compound & space group & functional & result \\
\hline
Tl$_{2}$Zn$_{2}$O$_{3}$ & R32 & r2SCAN+rVV10 & density 7.48 g/cm³; energy above competing phases 129 meV/atom; cohesive energy 3.49 eV/atom \\
LiSiBO$_{4}$ & C222$_{1}$ & r2SCAN & density 2.76 g/cm³; energy above competing phases 6 meV/atom; cohesive energy 6.17 eV/atom \\
K4SiO4 & P-421c & r2SCAN & density 2.67 g/cm³; cohesive energy 4.32 eV/atom \\
K$_{6}$PCl$_{3}$ & R3 & r2SCAN+rVV10 & density 1.63 g/cm³; energy above competing phases 97 meV/atom; cohesive energy 2.72 eV/atom \\